Calculated properties

* tetragonal Au$_{5}$AgSb (space group P4/mmm): DFT-LDA density of states within about 0.4 eV of the Fermi level 0.356 states/eV per atom
* (110) tetragonal Co$_{2}$PdNi$_{2}$ surface (space group I4/mmm), 7.2 Å film: DFT (r2SCAN) density of states within about 0.2 eV of the Fermi level 0.956 states/eV per atom, spin polarisation near the Fermi level -73.99 %, largest spin moment on one atom 2.193 μB
* VSiO3, (001) film, about 10 Å thick (on the ordered crystal's own axes): HISS (remark: not the ground state) net moment 0.50 μB/atom
* Ca2MnSbO6 (space group P21/m), Zn substituting for Mn, 1 in 4: DFT (r2SCAN) (remark: not the ground state) substitution energy 1.79 eV
* orthorhombic Ca$_{2}$HfO$_{4}$ (space group Pbam): GW (G0W0@r2SCAN) theoretical band gap 5.82 eV
* monoclinic Ba$_{2}$RuO$_{2}$Se$_{2}$ (space group C2/m): AM05 (remark: doubtful: it includes the strain energy of another functional's geometry) energy of formation -1.73 eV/atom
* (110) tetragonal NbAu$_{4}$Ag surface (space group P4/mmm), 4.1 Å film: DFT (r2SCAN) mean distance to the nearest neighbour 2.824 Å, distance between the film's outermost nuclei 2.177 Å, shortest distance between two atoms 2.724 Å
* cubic TaW$_{7}$ (space group Pm-3), $\mathrm{Mn_{W}}$ (14-fold site), 7.14% Mn: vdW-DF-cx density of states within about 0.4 eV of the Fermi level 0.581 states/eV per atom
* orthorhombic Sr$_{5}$Tl$_{3}$ (space group Fmmm): HSEsol density of states within about 0.4 eV of the Fermi level 0.862 states/eV per atom
* hexagonal SrPd$_{2}$In (space group P6$_{3}$/mmc): DFT (PBEsol) volume 23.0 Å³/atom
* ZnTeMoO6 (space group P21212), Ta substituting for Mo, 1 in 4: r2SCAN+rVV10 net spin moment of the cell 1 μB, largest spin moment on one atom 0.196 μB
* In3GaTe4 (space group R-3m), (11-20) surface, 10.7 Å film: HISS density of states within about 0.2 eV of the Fermi level 0.107 states/eV per atom
* NaCl-type LuS, $\mathrm{Cl_{S}}$, 25% Cl: HISS density of states within about 0.4 eV of the Fermi level 0.330 states/eV per atom
* 4H-NbSe$_{2}$, $\mathrm{Sn_{Nb}}$ (site 1 of 3), 1 in 16: HSE06+D3(BJ) (remark: doubtful: the cells may differ in a second way, such as a distortion that only some of them made, so their differences needn't come from the stated change) substitution energy 3.48 eV
* tetragonal K$_{2}$HgSnSe$_{4}$ (space group I-42m), $\mathrm{Va_{Se}}^{×}$, 32-atom cell, from the pure elements: DFT (r2SCAN) defect formation energy 1.42 eV
* TlSO2F (space group P21/m): hybrid DFT (HSE06) energy of formation -1.43 eV/atom